Li4Br3Cl [I-42m] was studied in HSE06, on the structure from r2SCAN+rVV10, of the electrons alone, at long wavelengths, where its birefringence at the HSE06 level equals 0.000 and its HSE06 refractive index equals 1.616.
Within HSE06, on the structure from r2SCAN, of the electrons alone, at long wavelengths, Ba(ClO2)2 [Imm2] is found to have a birefringence at the HSE06 level of 0.264 and a HSE06 refractive index of 1.623.
Within HSE06, on the structure from r2SCAN, of the electrons alone, at long wavelengths, K2NiF4-type K2ZnF4 is found to have a birefringence at the HSE06 level of 0.005 and a HSE06 refractive index of 1.426.
Na4CaP6O18 [C2/c] was studied in HSE06, on the structure from r2SCAN, of the electrons alone, at long wavelengths, where its birefringence at the HSE06 level equals 0.019 and its HSE06 refractive index equals 1.520. In the lab, Na4CaP6O18 (phase not stated) shows a refractive index of 1.581 (at 589 nm, greatest principal value).
Within HSE06, on the structure from r2SCAN+rVV10, of the electrons alone, at long wavelengths, CsZnSb [P-6m2] is found to have a birefringence at the HSE06 level of 0.962 and a HSE06 refractive index of 2.882.
LaBeO(BO3) [P3] was studied in HSE06, on the structure from r2SCAN, of the electrons alone, at long wavelengths, where its birefringence at the HSE06 level equals 0.089 and its HSE06 refractive index equals 1.876.
Within HSE06, on the structure from r2SCAN, of the electrons alone, at long wavelengths, K2Hf(BO3)2 [P-3m1] is found to have a birefringence at the HSE06 level of 0.164 and a HSE06 refractive index of 1.639.